Computed values

With r²SCAN+D3(BJ), we obtain for H_i^{×} in tetragonal Hf5Al11 (#99) (supercell size: 32 atoms) a density of electronic states g(E) within roughly 0.4 eV on either side of the Fermi level of 0.319 states/eV per atom.
With HSE06+D3(BJ), we obtain for a neutral Au vacancy (2-fold site) in AuTeH (P-1) (36-atom cell) a density of electronic states g(E) within roughly 0.4 eV on either side of the Fermi level of 0.116 states/eV per atom.